Computed values

Hf₄MnOs₂Ir(101) slab in P4/mmm, tetragonal, non-spin-polarized
functional: r²SCAN
E_vac − EF: 3.78 eV

Hf3Be5Tl in R-3m, (0001) surface
functional: r²SCAN+rVV10
E_vac − EF: 3.79 eV

V₂Re(103) slab in I4/mmm, tetragonal
functional: LDA
E_vac − EF: 5.01 eV

ThZr₂(11-22) slab in P6/mmm, hexagonal
functional: r²SCAN+rVV10
E_vac − EF: 3.47 eV

Mn₃B(112) slab in Cmcm, orthorhombic
functional: r²SCAN
E_vac − EF: 4.34 eV

MoCrB₂(110) slab in I4₁md, tetragonal, non-spin-polarized
functional: LDA
E_vac − EF: 5.11 eV

D022 TaNi3 in I4/mmm, (110) surface, no spin
functional: r²SCAN
E_vac − EF: 4.56 eV

L12 LaPb₃(221) slab in Pm-3m, cubic
functional: r²SCAN
E_vac − EF: 3.50 eV

Ba₃GeO(10-14) slab in R-3, rhombohedral
functional: r²SCAN
E_vac − EF: 2.29 eV

Mn₂CrAl(110) slab in Fm-3m, cubic
functional: r²SCAN
E_vac − EF: 4.57 eV

Co2FeSi in Fm-3m, (210) surface
functional: r²SCAN
E_vac − EF: 4.45 eV

WCoP(111) slab in Pnma, orthorhombic, non-spin-polarized
functional: r²SCAN
E_vac − EF: 4.58 eV